LaCr7O12 (Im-3)
functional: r2SCAN meta-GGA
enthalpy of formation: -2.45 eV per atom

Sc2 Te3 (C2/m, monoclinic)
functional: optB86b-vdW
volumetric mass density: 5.37 g/cm^3
energy relative to competing phases: 11 meV atom⁻¹
Fermi-level density of states: 0.04 per eV per atom
experiment: Sc2 Te3 (hexagonal): density 5.29 g/cm³ (298 K)

Ni15O16 (P-1)
functional: r2SCAN meta-GGA
B0: 204 GPa

Hf2SnN MAX phase (P6_3/mmc, hexagonal), spin-orbit: if heavy
functional: Ziman's formula (on r2SCAN's electron-phonon coupling, with PBEsol's spin-orbit correction)
(1/ρ)(dρ/dT) of the phonon-limited resistivity at 300 K in r2SCAN with any SOC correction: 0.387 % per K

2H-LiTaSe2 (P6_3/mmc, hexagonal), temperature: 300, mass of: Li, mass: 1.0
functional: Boltzmann equation in r2SCAN+rVV10, with Li's mass set to 1
orientation-averaged phonon thermal conductivity at 300 K from the Boltzmann transport equation using r²SCAN and a modified mass for one element: 12.84 W/mK
largest principal value of the r2SCAN BTE lattice thermal conductivity tensor at 300 K with the mass of one element artificially altered: 16.69 W/mK
lowest directional κL at 300 K (r2SCAN, phonon BTE, mass of one element altered): 5.13 W/mK
lattice thermal conductivity anisotropy κ_max/κ_min at 300 K with one element's mass changed (BTE, r2SCAN): 3.26
isotopically pure average lattice thermal conductivity at 300 K (r2SCAN, BTE, one element's mass changed): 13.85 W/mK
mean relative phonon linewidth at 300 K (BTE, r2SCAN, one element's mass changed): 1.88 %

In1 Se3 Si1 (P-31m, trigonal)
functional: r2SCAN+rVV10
volumetric mass density: 5.05 g/cm^3
energy relative to competing phases: -52 meV atom⁻¹
energy of cohesion: 3.73 eV per atom

Co1 Ni1 Sc2 (Fm-3m, cubic)
functional: r2SCAN+rVV10
calculated VBM–CBM gap: 0.00 eV

Be15 Cr2 O18 (P-31m, trigonal)
functional: r2SCAN+U
elastic shear modulus: 149 GPa
Young's modulus: 363 GPa